DFT results

DFT-HSE06 predicts that Mg3BN3 in P63/mmc (+1.5% biaxial strain in the (0001) plane) has a strain perpendicular to the (0001) plane of -0.700 %.

DFT-r2SCAN gives the sodium silver lithium antimonide NaAgLiSb in #186 ((0001)-plane biaxial strain: -1%) a strain perpendicular to the (0001) plane of 0.316 %.

DFT-r2SCAN predicts that the lanthanum gallium aluminum germanide La2GaAl2Ge in #187 ((0001)-plane biaxial strain: -0.5%) has a strain perpendicular to the (0001) plane of 0.376 %.

DFT-r2SCAN predicts that GaPbIO6 in P312 (+0.5% biaxial strain in the (0001) plane) has a strain perpendicular to the (0001) plane of -0.507 %.